Simulation summary

Within optB88-vdW//rev-vdW-DF2, acac loss from adsorbed SiI₂OC(CH₃)(CHC(CH₃)(O)), giving acac* + SiI₂*, on Co/Si-terminated CoSi(100) (acac: acetylacetonate) (remark: the same calculation in rev-vdW-DF2 missed its lab check; an adsorbate has partly split; the barrier may be too low, as DFT didn't follow the whole path) is found to have an activation barrier from the adsorbed reactant of 0.65 eV.
Within rev-vdW-DF2, NO adsorbed on Rh(211) is found to have a zero-point energy change on adsorption of 0.06 eV, a net Bader charge on the adsorbate of -0.38 e, a work function change on adsorption (one adsorbate per 1.07 nm²) of 0.22 eV and a highest harmonic wavenumber of the adsorbate of 1590 cm-1.
The reaction Cl* + H* → HCl(g) (recombinative desorption; both atoms leave one Si atom) with both atoms from the first of two neighbouring top atoms that aren't dimerised (SiH-Cl and SiH-H) on otherwise H-terminated Si(001)-(2×1) (2.36 nm² simulation cell) was studied in ωB97M-V//r²SCAN+rVV10 (remark: r2SCAN+rVV10 missed its lab check on barriers), where its activation barrier equals 2.96 eV and its reverse barrier (from the adsorbed products) equals 0.59 eV.
Within r2SCAN, a Mg-on-Ga substitution (Mg_Ga) in rhombohedral indium gallium zinc oxide (ZnInGaO₄) (R3m, #160) is found to have a Bader charge of the Mg atom (defect charge -1) of 1.75 e.
Within r2SCAN, P at an interstitial site in the Σ3(111)[11̄0] symmetric tilt grain boundary of bcc W (uniaxial tensile strain along the GB normal at 0 K with fixed transverse dimensions, one phosphorus atom per 0.17 nm² of GB, bicrystal of 30 sites, 4.5 Å wide at its narrowest, 14 Å between GBs) (remark: not checked against measurements; a rearranged structure's, as its atoms slid first; usually a few % past an instability) is found to have an ideal tensile strength (the highest normal stress) of 22.6 GPa.
B on Si's site next to B on Si's site in β-Si3N4 (P63/m) (in its lowest form at each charge) was studied in DD-r²SCAN (remark: the pair may not be bound; not checked against measurements), where its relaxation volume (charge -2, Fermi level at the valence band top) equals -13.1 Å³, its relaxation volume (charge -2, Fermi level at the conduction band bottom) equals -17.6 Å³, its slope of the formation energy with tensile biaxial strain in the (001) plane (charge -2, Fermi level at the valence band top) equals 357 meV/%, its slope of the formation energy with tensile strain under uniaxial stress along [100] (charge -2, Fermi level at the valence band top, minimum over orientations) equals 96 meV/% and its slope of the formation energy with tensile strain under uniaxial stress along [100] (charge -2, Fermi level at the valence band top, maximum over orientations) equals 112 meV/%.
A free-standing (0001) slab, 4.1 nm thick, of hexagonal osmium (Os) (P6₃/mmc, #194) (19-atomic-layer-thick film) was studied in r2SCAN (remark: this method missed its lab check on elements' work functions), where its work function equals 5.35 eV.
Within PBE0-D3(BJ)//ωB97X-D3(BJ), gaseous TaF (name: tantalum monofluoride) (remark: not checked against measurements; includes a large, rough spin-orbit shift) is found to have a vertical ionization energy of 7.51 eV, an adiabatic ionization energy of 7.45 eV, a vertical electron affinity of 0.65 eV, an adiabatic electron affinity of 0.70 eV and an anion vertical detachment energy of 0.83 eV.
Within r2SCAN, cubic molybdenum (Mo) (Im3̄m, #229) (relaxed (112)[1̄1̄1] shear, constant hydrostatic P = 4 GPa, stress and strain measured from the pressurized state) is found to have a stiffness of the softest long-wavelength acoustic wave (at 17.5% shear strain) of 10.8 GPa.
Within optB88-vdW//rev-vdW-DF2, SiClI₃* → SiI₃* + Cl* on the Si-terminated NiSi₂(111) surface (remark: the same calculation in rev-vdW-DF2 missed its lab check; a lower path, on which other bonds change too, may exist) is found to have an activation barrier from the adsorbed reactant of 0.71 eV and an energy of the transition state relative to the gas-phase reactant of -0.14 eV.
Within scalar-relativistic LDA, the V + I system (two neutral atoms in free space) (pair energy minus the sum of the isolated-atom energies, lowest state found) (remark: not checked against measurements) is found to have an interaction energy (2.2 Å apart) of -3.235 eV.
The complex formed by an O vacancy defect and a C-on-O substitution (v_O–C_O) in monoclinic ordered Hf₀.₅Zr₀.₅O₂ (Pc, #7) (polar orthorhombic phase, Hf and Zr in alternate (001) planes, charge +3, spin 1/2, on the O site with 1 Hf and 2 Zr at a mean 2.11 Å and the O site with 2 Hf and 1 Zr at a mean 2.11 Å, about C1 symmetry, nucleus: Zr with 7 O at 2.09 to 2.29 Å, 3.18 Å from the atom with the most spin) was studied in DD-PBE0 on HSE06 geometries (remark: the isotropic part is numerically unsure by about 3 MHz; the isotropic part lacks core polarization), where its isotropic ⁹¹Zr hyperfine coupling a equals -22.7 MHz.
Within r²SCAN ΔSCF on r²SCAN+rVV10 geometries, a C atom (bonded to 3 H and Si; one of 3 alike) of intact adsorbed SiMe3(OMe) on uncovered (111) face of iridium (surface coverage 0.98 nm⁻²) (remark: not checked against measurements) is found to have a core-level C 1s binding-energy shift (relative to C bonded to 3 H and Si in gaseous SiMe3(OMe), after adding the adsorbate-free surface's work function) of -0.76 eV, an initial-state part of the C 1s shift (relative to C bonded to 3 H and Si in gaseous SiMe3(OMe), after adding the adsorbate-free surface's work function) of 1.28 eV and a final-state (screening) part of the C 1s shift (relative to C bonded to 3 H and Si in gaseous SiMe3(OMe), after adding the adsorbate-free surface's work function) of -2.04 eV.
Within r²SCAN+rVV10//rev-vdW-DF2, the reaction 11/3 TiSi2(s) + Ti(C6H6)2(g) → 22/3 SiC(s) + 14/3 TiC(s) + 6 H2(g) (remark: this method missed its lab check, putting depositions too far uphill) is found to have an electronic reaction energy of -8.46 eV, a reaction free energy with each gas at 1 bar (200 °C) of -11.94 eV, a reaction free energy with each gas at 1 bar (300 °C) of -12.38 eV and a reaction free energy with each gas at 1 bar (400 °C) of -12.83 eV.
An interstitial Ti atom (Tiᵢ) in gallium nitride (GaN) (M_tot = 1 μ_B at q = +3, M_tot = 2 μ_B at q = +2) was studied in DD-r²SCAN (remark: such values missed their lab check), where its vertical emission energy if radiative (electron capture at charge +3) equals 0.56 eV, its vertical photoionization energy (electron release from charge +2) equals 2.49 eV, its vertical emission energy if radiative (hole capture at charge +2) equals 1.20 eV and its vertical photoionization energy (hole release from charge +3) equals 3.13 eV.
Si(OEt)4 adsorbed on Ru(0001), with a full layer of H in fcc hollows (molecular adsorbate, areal density 0.99 nm⁻²) was studied in r²SCAN+rVV10, where its shortest nonbonded distance from adsorbate O to surface Ru equals 3.31 Å.
A surface O atom (bonded to Si, and to Si of the adsorbate; 0.1 Å above the adsorbate-free surface's top heavy atom) beside the adsorbed product of the step O-SiH2(NEt2)* → O-SiH2(NHEt)* + CH2=CH2 (earlier: SiH2(NEt2)2 binds at O-H and loses NEt2 as HNEt2) on α-cristobalite SiO2(101) with 4.9 single silanols per nm² (coverage 0.61 per nm²) was studied in r²SCAN ΔSCF on r²SCAN+rVV10 geometries (remark: its lab check passed, but had no case like this; the product may have lower forms), where its core-level O 1s binding energy (from the vacuum level of the adsorbate-free surface, calibrated to one measured line) equals 538.00 eV, its core-level O 1s binding-energy shift (relative to the substrate's own line) equals 0.03 eV, its initial-state part of the O 1s shift (relative to the substrate's own line) equals -0.04 eV and its final-state (screening) part of the O 1s shift (relative to the substrate's own line) equals 0.07 eV.
Within r²SCAN+rVV10//rev-vdW-DF2, Mo(PF₃)₅(ads) on hex. MoSi₂(101̄1) (Si-term.) (remark: the same calculation in rev-vdW-DF2 missed its lab check) is found to have a formation energy (against Mo(s), HF(g), PH3(g) and H2(g)) of -11.40 eV.
A recoiling Si atom in SiC (P63mc) (4H polytype, on one of the polytype's inequivalent sites, bonded to 4 C, 192-atom cell at 0 K, kicked along [0.83 -1 0.17 -0.06], 51° from pointing at a bonded neighbour, on a line that passes 0.6 Å from the C atom 3.6 Å ahead, one trajectory after a recoil of 51.4 eV) was studied in r²SCAN molecular dynamics, where its distance of the struck atom from its site (at 415.77 fs) equals 3.11 Å.
Within r²SCAN + dilute-defect thermodynamics with r²SCAN vibrations, an Al vacancy defect (v_Al) in monoclinic Al₈Mo₃ (C2/m, #12) (monoclinic cell with β = 101°, site of point symmetry m and multiplicity 4, lowest such form identified) (remark: this method missed its lab check on diffusion in compounds; uses lower magnetic states in which it wasn't relaxed) is found to have a log10 of the equilibrium concentration per lattice site at 400 °C (stoichiometric crystal) of -15.6, a log10 of the equilibrium concentration per lattice site at 400 °C (0.2 at.% excess Al) of -18.8 and a log10 of the equilibrium concentration per lattice site at 400 °C (0.2 at.% excess Mo) of -12.6.
Within harmonic transition-state theory on rev-vdW-DF2, Sc(C5H5)2Cl* + AlCl₂* → Sc(C5H5)2* + AlCl₃* on Al₃Sc(111) (Al/Sc-terminated) (remark: this method missed its lab check on barriers) is found to have a log10 of the forward rate constant in s⁻¹ (200 °C, per site at unit coverages) of 8.5, a log10 of the forward rate constant in s⁻¹ (300 °C, per site at unit coverages) of 9.2, a log10 of the forward rate constant in s⁻¹ (400 °C, per site at unit coverages) of 9.7 and a log10 of the backward rate constant in s⁻¹ (300 °C, per site at unit coverages) of 11.1.
An O atom (bonded to 1 In, 1 Ga and 2 Zn; 3.75 Å from the defect) at interstitial H (charge -1; as a hydroxyl; nearest metals Ga at 2.4 Å, Zn at 2.5 Å, Zn at 2.6 Å, Zn at 2.7 Å and Ga at 2.9 Å) in amorphous In-Ga-Zn oxide (In:Ga:Zn = 1:3:6) was studied in LAK on r²SCAN geometries (remark: such values missed their lab check; a learned potential made the glass; metals trap two of the electrons, and in HSE06 such forms are almost never as stable as charge +1; includes a lasting rearrangement of the glass), where its quadrupole coupling C_Q of ¹⁷O equals 2.13 MHz.
Within RPBE, O at the Σ9 (111)/(-1-15)[1-10] asymmetric tilt grain boundary in fcc Cu (one solute atom per 1.00 nm²) (remark: only its sign in r2SCAN was checked against measurements) is found to have a Rice-Wang change in the work of separation per solute atom (negative if embrittling) (solute left where the cleavage finds it) of -1.15 eV.
the gas-phase ion-pair formation e⁻ + IrF → Ir⁺ + F⁻ + e⁻ was studied in B2GP-PLYP-D3(BJ)//ωB97X-D3(BJ) (remark: not checked against measurements; includes a large, rough spin-orbit shift; a ground state's spin is unsure), where its thermochemical threshold energy at 0 K equals 9.45 eV.